crystal & symmetry & method & theoretical band gap [eV] \\
\hline
KBiTe₂ & R3̄m & HSE06 & 1.6 \\
ordered Mg₀.₈Hg₀.₂S & Cmc2₁ & HSE06 & 3.0 \\